Simulation summary

Task: estimate the B3LYP-D4/C-PCM result for the third activated complex of the reaction in which HBr splits the indium–antimony bond of In(OH)2(H2O)-SbH2 (a cluster mimicking InSb) in aqueous solution (3 further explicit waters, etchant at 1 mol/L, its parts already together, a path on which the metal first binds the new group; at this point: In-Sb breaks).
Answer: In–Sb distance to the leaving group 3.427 Å and absolute value of the imaginary frequency 34 cm⁻¹